Formula & Symmetry & System & Functional & Ionization energy [eV] \\
\hline
C12N2Br2F8 & P21/c & (100) surface & r²SCAN+D4 & 5.90 \\
rhombohedral CsPt$_2$S$_3$ & R-3m & (0001) surface & r2SCAN & 3.07 \\
orthorhombic O$_6$SrV$_2$ & Pnma & (001) surface & r²SCAN+U & 7.14 \\
half-Heusler RhScTe & - & (110) surface & r2SCAN & 3.59 \\
rhombohedral AsGaSZn & R3m & (11-20) surface & r²SCAN+rVV10 & 5.54 \\
orthorhombic BaCu$_4$S$_3$ & Pnma & (101) surface & r2SCAN & 4.29 \\
monoclinic I$_6$K$_2$Te & P2$_1$/c & (10-2) surface & r²SCAN+rVV10 & 6.20 \\
monoclinic Ag$_2$BeS$_4$Si & Pc & (010) surface & r2SCAN & 6.20 \\